the (112) symmetric tilt grain boundary about the [1-10] axis in θ-CuAl2, with Cl replacing Al (solute coverage 1.21 atoms/nm²) was studied in PBEsol (remark: not checked against measurements; may include another fault beside the boundary; a lower structure may exist), where its most-stable-site segregation energy, bulk CuAl2 same-site reference, negative when bound equals -0.90 eV.